clean Ru(0001), HfCl4 adsorbed on a full inhibitor layer of methanethiol (bound by MeSH → CH3S* + ½ H2; 6.3 per nm²), 1.57 nm² periodic slab model by r²SCAN+rVV10 (remark: not checked against measurements; the inhibitors move aside, over an unknown barrier) => energy of molecular adsorption, with negative values meaning bound -1.24 eV
amorphous SiO2 with 4.1 OH per nm², tricarbonyl(trimethylenemethane)ruthenium adsorbed on a full inhibitor layer of trimethoxy(propyl)silane (bound by Si(nPr)(OMe)3 + H* → SiC5H13O2* + CH4O; 2.8 per nm²), 1.45 nm² cell by optB88-vdW//r²SCAN+rVV10 (remark: not checked against measurements; one patch of a glass that a learned potential made; the slab has a lower form) => energy of molecular adsorption, with negative values meaning bound -0.62 eV
amorphous Si3N4 with 4.3 NH2 and 4.3 NH per nm², WCl5 adsorbed on a full inhibitor layer of acetic acid (bound by AcOH + NH2* → C2H3O2* + NH3; 4.3 per nm²), less one molecule per cell,, 1.16 nm² cell by HSE06-D3(BJ)//r²SCAN+rVV10 (remark: not checked against measurements; one patch of a glass that a learned potential made; the slab has a lower form) => energy of molecular adsorption, with negative values meaning bound -1.30 eV
clean W(110), AlCl3 adsorbed on a full inhibitor layer of butanethiol (bound by BuSH → C4H9* + S* + ½ H2; 2.7 per nm²), less one molecule per cell,, 1.48 nm² periodic slab model by rev-vdW-DF2//r²SCAN+rVV10 (remark: not checked against measurements) => energy of molecular adsorption, with negative values meaning bound -2.33 eV
non-crystalline Al₂O₃ with 7.2 surface OH groups per square nanometer, methoxo(methyl)bis(methylcyclopentadienyl)hafnium adsorbed, 2.22 nm² periodic slab model by rev-vdW-DF2//r²SCAN+rVV10 (remark: not checked against measurements; includes a rearrangement of the surface; one patch of a glass that a learned potential made; the slab has a lower form) => energy of molecular adsorption, with negative values meaning bound -1.17 eV